Calculated properties

am-SiO₂ with a surface OH concentration of 4.1 per nm², C atom (in C4H10O2Si; bonded to 2 H, O and C; one of 2 alike) of the adsorbed product of the step O-H* + O-Si(OEt)3* → (O)2Si(OEt)2* + EtOH (earlier: Si(OEt)4 binds at O-H and loses OEt as EtOH), surface coverage 0.69 nm⁻² by PBEsol ΔSCF on r2SCAN+rVV10 geometries (remark: not checked against measurements; one small patch, and a learned potential made the glass; the surface is metastable, as it has a lower form; the product may have lower forms) → core-level C 1s binding-energy shift (relative to C bonded to 2 H, O and C in gaseous Si(OEt)4) 0.18 eV
adsorbate-free Ru(0001), C atom (in C3H9Si; bonded to 3 H and Si, and to Ru of the surface; one of 2 alike) of reacted SiMe3Cl (split into C3H9Si (on Ru) and Cl (on Ru)), surface coverage 0.99 nm⁻² by r2SCAN ΔSCF on r2SCAN+rVV10 geometries (remark: not checked against measurements; other products may be lower) → core-level C 1s binding-energy shift (relative to C bonded to 3 H and Si in gaseous SiMe3Cl, after adding the adsorbate-free surface's work function) -1.49 eV, initial-state part of the C 1s shift (relative to C bonded to 3 H and Si in gaseous SiMe3Cl, after adding the adsorbate-free surface's work function) 1.40 eV, final-state (screening) part of the C 1s shift (relative to C bonded to 3 H and Si in gaseous SiMe3Cl, after adding the adsorbate-free surface's work function) -2.89 eV